Calculated properties

With DFT-HSE06, we obtain for Br substituting for S (Br_S) (site 4 of 4) in Mo1 S4 Zr1 (space group #164) (1 out of 32) a density of states within about 0.4 eV of the Fermi level of 0.225 states/eV per atom.
Calculations on a neutral B interstitial in BaNi4Au8 (space group I4/mmm) (26-atom cell) with DFT-HSE06 yield a density of states within about 0.4 eV of the Fermi level of 0.364 states/eV per atom.
With rev-vdW-DF2, we obtain for neutral Ga on the La site (Ga_La) in Ga3 In1 La2 Ni4 (space group #115) (30 atoms/cell) a density of states within about 0.4 eV of the Fermi level of 0.708 states/eV per atom.
Calculations on neutral Nb on the W site (Nb_W) in Mo1 Nb2 W1 (space group #123) (32 atoms/cell) with DFT-r2SCAN yield a density of states within about 0.4 eV of the Fermi level of 0.694 states/eV per atom.
With DFT-PBEsol, we obtain for a neutral vacancy on the Cu sublattice (V_Cu) in Cu2 Ga1 Ge1 La1 (space group #107) (25 atoms/cell) a density of states within about 0.4 eV of the Fermi level of 0.440 states/eV per atom.
Calculations on Sn substituting for Cu (Sn_Cu) (site 2 of 2) in enargite-type Cu3SbS4 (1 out of 12) with DFT-PBEsol yield a density of states within about 0.4 eV of the Fermi level of 0.439 states/eV per atom.
With DFT-HSE06, we obtain for neutral W on the Ta site (W_Ta) (site 2 of 3) in Nb1 Ta2 W3 (space group #65) (36 atoms/cell) a density of states within about 0.4 eV of the Fermi level of 0.599 states/eV per atom.
With SOGGA, we obtain for Ni substituting for Co (Ni_Co) (13-fold site) in Co3 Ti5 (space group #123) (1 out of 12) (remark: doubtful: the run may have ended in a false, metastable or unconverged electronic or spin state) a density of states within about 0.4 eV of the Fermi level of 1.134 states/eV per atom, a net spin moment of the cell of 0.018 μB and a largest spin moment on one atom of 0.010 μB.
Calculations on Au substituting for Ni (Au_Ni) (site 3 of 4) in Co3 Ni4 Pd1 (space group #160) (6.25% Au substitution) with DFT-PBEsol yield a density of states within about 0.4 eV of the Fermi level of 1.238 states/eV per atom, a spin polarisation near the Fermi level of -63.30 %, a net spin moment of the cell of 30.64 μB and a largest spin moment on one atom of 1.825 μB.
With r²SCAN+rVV10, we obtain for As1 Ge11 Nb12 Sc8 (space group #44) a density of states within about 0.4 eV of the Fermi level of 0.497 states/eV per atom.
Calculations on Mn substituting for Pd (Mn_Pd) (6-fold site) in Pd16 Se7 (space group #217) (1 out of 32) with DFT-r2SCAN yield a density of states within about 0.4 eV of the Fermi level of 0.522 states/eV per atom, a spin polarisation near the Fermi level of 1.36 %, a net spin moment of the cell of 4.845 μB and a largest spin moment on one atom of 4.363 μB.
With DFT (LDA), we obtain for a neutral vacancy on the Ge sublattice (V_Ge) (site 3 of 8) in Ge4 Sn1 (space group #8) (30 atoms/cell) (remark: doubtful: a label or description may not fit the structure that was computed) a density of states within about 0.4 eV of the Fermi level of 0.218 states/eV per atom.